DFT results

| compound | symmetry | functional | largest atom-resolved magnetic moment [μ_B] | magnetisation μ0M [T] | FM stabilisation energy against the most favourable competing order [meV per magnetic atom] |
|---|---|---|---|---|---|
| hexagonal Br₃KV | P6₃/mmc | r2SCAN+U | 2.55 | 0.00 | -85 |